{"compound": "As3 Bi1", "space_group": "R3̄m", "method": "HSE06 with spin-orbit coupling", "narrowing of HSE06's band gap by spin-orbit coupling [eV]": 0.00}
{"compound": "Bi1 Te1 Th1", "space_group": "P4/nmm", "method": "HSE06 with spin-orbit coupling", "narrowing of HSE06's band gap by spin-orbit coupling [eV]": 0.00}
{"compound": "pilsenite (Bi₄Te₃)", "space_group": "R3̄m", "method": "HSE06 with spin-orbit coupling", "narrowing of HSE06's band gap by spin-orbit coupling [eV]": 0.00}
{"compound": "Bi1 In7 Rb2", "space_group": "P4̄m2", "method": "HSE06 with spin-orbit coupling", "narrowing of HSE06's band gap by spin-orbit coupling [eV]": 0.00}
{"compound": "Al1 Sb1 Te1 Zn1", "space_group": "R3m", "method": "HSE06 with spin-orbit coupling", "narrowing of HSE06's band gap by spin-orbit coupling [eV]": 0.09}